Calculated properties

| Formula | Case | Functional | Remark | Initial-state Al 2p binding-energy shift from the perfect crystal (one atom 2.4 Å from the defect's centre) [eV] | Initial-state Al 2p binding-energy shift from the perfect crystal (one atom 2.5 Å from the defect's centre) [eV] | Initial-state Al 2p binding-energy shift from the perfect crystal (one atom 3.1 Å from the defect's centre) [eV] |
|---|---|---|---|---|---|---|
| alpha-aluminium oxide | defect pair of a Ca-for-Al substitution and a Cl-for-O substitution, charge 0 | r2SCAN meta-GGA | such values missed their lab check, which had only other elements | -0.02 | 0.05 | 0.17 |